diamond cubic Si, interstitial Ru (Ruᵢ), charge +1, spin 1/2, about D2d symmetry, nucleus: Si with 4 Si at 2.35 to 2.37 Å, 4.51 Å from the atom with the most spin, mean of 8 alike / HSE06 / net spin on the atom (in its Voronoi cell) 0.002 electrons
4H-SiC (P6₃mc), P-H pair (P_C–Hᵢ), 4H polytype, charge +1, spin 1/2, on the hexagonal site of C, about Cs symmetry, nucleus: Si with 4 C at 1.87 to 1.89 Å, 4.08 Å from the atom with the most spin, mean of 2 alike / PBEsol on HSE06 geometries (remark: this charge is never the stable one) / net spin on the atom (in its Voronoi cell) 0.009 electrons